DFT results

[r2SCAN with HSE06's shift] Ge0.18Sb0.31Se0.1S0.41 glass (remark: a learned potential made the glass): real part of the refractive index at 1550 nm = 3.241
[r2SCAN with HSE06's shift] amorphous Ge30As6Te64 (remark: a learned potential made the glass): real part of the refractive index at 1550 nm = 4.324
[r2SCAN with HSE06's shift] Ge0.23S0.77 glass (remark: a learned potential made the glass): real part of the refractive index at 1550 nm = 2.051
[r2SCAN with HSE06's shift] amorphous Sb36Ge19Te45 (remark: a learned potential made the glass): real part of the refractive index at 1550 nm = 5.152